First-principles data

Within r2SCAN+rVV10, cubic Ir(110) on top of sulvanite-type Cu3VSe4(100), coincidence cell 3 (remark: this method failed a lab check: work of separation) is found to have a work per unit area to separate the interface into two free surfaces of 1.95 J/m².
Im-3m Nb(110) on P-3m1 BaMg2Sb2(0001), fit 2 was studied in r2SCAN+rVV10 (remark: this method failed a lab check: work of separation), where its work per unit area to separate the interface into two free surfaces equals 1.73 J/m².
I-42m Cu2CdGeTe4(001) on F-43m ZnTe(100) was studied in r2SCAN+rVV10, where its work per unit area to separate the interface into two free surfaces equals 0.932 J/m², its smallest cross-interface atomic separation equals 2.55 Å and its interface dipole potential equals -0.548 eV.
trigonal TiSe2(0001) on top of monoclinic SrSiO3(11-1) was studied in r2SCAN+rVV10 (remark: this method failed a lab check: work of separation), where its work per unit area to separate the interface into two free surfaces equals 0.228 J/m².